First-principles data

| Crystal | Space group | Theory | Bulk modulus B0 [GPa] |
|---|---|---|---|
| BaCa3Mg4P4H4 | I4mm | GGA-PBEsol | 45 |
| ordered Zn₀.₃₇₅Hg₀.₆₂₅S | Pm, No. 6 | Stillinger-Weber (force field) | 73 |
| Sn₄AgPd | P4/mmm, No. 123 | GGA-PBEsol | 78 |
| Fe2B3 | Cmcm | GGA-PBEsol | 288 |